r2SCAN ΔSCF predicts that a Hf atom (bonded to 8 O at 2.07 to 2.42 Å; 3.3 Å into the amorphous HfO2 from the electrode's outer plane) in a stack of TiN(001)/amorphous HfO2/TiN(001) with an excess of 5.2 O atoms nm⁻² (remark: atoms' shifts narrowly missed their lab check; one small model of the interface; the stack has a lower, rebuilt form; the oxide's binding energies are probably too high) has a difference of the Hf 4f binding energy from that of gaseous HfF4 (the solid's counted from the Fermi level, and the gas's from the vacuum level) of -8.18 eV.